First-principles data

methylated silica glass (SiCOH) with equal numbers of methyl groups and Si atoms (simulation cell Si₂₂C₂₂O₃₃H₆₆), reaction Si-CH3 + CH3OH → Si-OCH3 + CH4 of one molecule with one Si-CH3 bond, at one 1.85 Å bond picked for a low transition state, with the attacked Si bonded to 2 O and 2 C, and the leaving C to 3 H and 1 Si at angles of 111°, 111° and 112° to the bond, in the product by r²SCAN+rVV10 (remark: the glass is a bond-switching model) → distance from the attacked Si to the molecule's O 1.64 Å
amorphous SiO2 with one OH group to six Si (modelled as Si36O75H6), reaction Si-OH + CH3OH → Si-OCH3 + H2O of one molecule with one Si-OH bond, at one 1.61 Å bond picked as typical, with the attacked Si bonded to 4 O, and the leaving O to 1 H and 1 Si at an angle of 122° to the bond, in the product by r²SCAN+rVV10 (remark: the glass is a bond-switching model) → distance from the attacked Si to the molecule's O 1.60 Å